First-principles data

Formula & Symmetry & Theory & Remark & Result \\
\hline
orthorhombic GeO & Pmn2$_{1}$ & r2SCAN+rVV10 and r2SCAN & signs depend on the cell's orientation & piezo coefficient d15 10.9 pC/N; piezo coefficient d24 -4.8 pC/N; piezo coefficient d31 5.8 pC/N; piezo coefficient d32 -1.1 pC/N; piezo coefficient d33 -1.6 pC/N \\
rhombohedral Mg$_{2}$ScSbO$_{6}$ & R3 & r2SCAN & signs depend on the cell's orientation & piezo coefficient d11 -0.4 pC/N; piezo coefficient d14 0.4 pC/N; piezo coefficient d15 1.9 pC/N; piezo coefficient d22 0.9 pC/N; piezo coefficient d31 -0.9 pC/N; piezo coefficient d33 0.5 pC/N \\
trigonal YCuSe$_{2}$ & P3m1 & r2SCAN & signs depend on the cell's orientation & piezo coefficient d15 -7.5 pC/N; piezo coefficient d22 1.7 pC/N; piezo coefficient d31 -0.2 pC/N; piezo coefficient d33 -1.4 pC/N \\
triclinic CaFeV(P$_{2}$O$_{7}$)$_{2}$ & P1 & r2SCAN+U and HSE06 & signs depend on the cell's orientation & piezo coefficient d31 -2.3 pC/N; piezo coefficient d32 2.0 pC/N; piezo coefficient d33 -8.6 pC/N; piezo coefficient d34 -2.1 pC/N; piezo coefficient d35 6.8 pC/N; piezo coefficient d36 -6.5 pC/N \\
half-Heusler GdPtSb & - & r2SCAN and HSE06 & signs depend on the cell's orientation & piezo coefficient d14 6.5 pC/N \\
ZnGa2Te3S & P1 & r2SCAN+rVV10 and r2SCAN & signs depend on the cell's orientation & piezo coefficient d21 -1.3 pC/N; piezo coefficient d22 1.8 pC/N; piezo coefficient d23 -0.3 pC/N; piezo coefficient d24 -0.6 pC/N; piezo coefficient d25 -1.4 pC/N; piezo coefficient d26 -0.7 pC/N \\
tetragonal MnGaAlSe$_{4}$ & I$\bar{4}$ & r2SCAN+rVV10 and HSE06 & signs depend on the cell's orientation & piezo coefficient d14 2.4 pC/N; piezo coefficient d15 -0.3 pC/N; piezo coefficient d31 -1.1 pC/N; piezo coefficient d36 5.7 pC/N \\
monoclinic K$_{2}$Zn$_{2}$Si$_{8}$O$_{19}$ & C2 & r2SCAN & signs depend on the cell's orientation & piezo coefficient d14 -2.4 pC/N; piezo coefficient d16 -0.2 pC/N; piezo coefficient d21 -0.7 pC/N; piezo coefficient d22 -3.6 pC/N; piezo coefficient d23 0.5 pC/N; piezo coefficient d25 -4.1 pC/N \\
monoclinic Mg$_{2}$VO$_{3}$(PO$_{4}$) & Cm & r2SCAN & signs depend on the cell's orientation & piezo coefficient d11 21.4 pC/N; piezo coefficient d12 -5.1 pC/N; piezo coefficient d13 -6.7 pC/N; piezo coefficient d15 -16.0 pC/N; piezo coefficient d24 -0.2 pC/N; piezo coefficient d26 2.0 pC/N \\
monoclinic ordered Ga$_{0.5}$Al$_{0.5}$PO$_{4}$ & C2 & r2SCAN & signs depend on the cell's orientation & piezo coefficient d34 0.6 pC/N; piezo coefficient d36 -4.2 pC/N \\
cubic ordered Cu$_{3}$Ta$_{0.5}$Nb$_{0.5}$Se$_{4}$ & F$\bar{4}$3m & r2SCAN & signs depend on the cell's orientation & piezo coefficient d14 5.6 pC/N \\
K5ThF9 & Cmc21 & r2SCAN & signs depend on the cell's orientation & piezo coefficient d15 1.1 pC/N; piezo coefficient d24 5.7 pC/N; piezo coefficient d31 -3.2 pC/N; piezo coefficient d32 4.5 pC/N; piezo coefficient d33 1.9 pC/N \\